DFT results

| formula | symmetry | functional | mean Bader charge (Li) [e] | mean Bader charge (La) [e] | mean Bader charge (Re) [e] | mean Bader charge (O) [e] |
|---|---|---|---|---|---|---|
| LiLa<sub>2</sub>ReO<sub>6</sub> | P2<sub>1</sub>/c | r²SCAN | 0.91 | 2.16 | 2.48 | -1.28 |